{"compound": "the reaction Ir(hfac)(CO)2* → Ir(CO)2* + hfac* on Ir(100)", "system": "hfac: hexafluoroacetylacetonate", "method": "rev-vdW-DF2", "remark": "the barrier may be too low, as DFT didn't follow the whole path; it probably has a faster way to split", "Ir–C distance in the transition state, breaking bond [angstrom]": 3.18, "absolute value of the transition-state imaginary frequency, frozen slab [cm-1]": 25, "Q_ads^TS (Bader, net) [e]": -1.05, "ΔE_ZPE‡ for the forward reaction [eV]": -0.02}